Within r2SCAN, decohesion at a (111) layer of arsenic atoms substituting for copper in Cu (space group Fm-3m) (arsenic sheet concentration 4.52/nm², equivalent to 1 in every 4 primitive planar cells, neutral supercell, split at an interlayer distance of 2.06 Å) is found to have a rigid-body separation energy E_sep at a crack opening of 0.25 Å of 0.210 J m-2, a rigid-body separation energy E_sep at a crack opening of 0.45 Å of 0.526 J m-2, a rigid-body separation energy E_sep at a crack opening of 0.65 Å of 0.850 J m-2, a rigid-body separation energy E_sep at a crack opening of 0.9 Å of 1.209 J m-2, a rigid-body separation energy E_sep at a crack opening of 1.4 Å of 1.711 J m-2 and a rigid-body separation energy E_sep at a crack opening of 2.2 Å of 2.081 J m-2.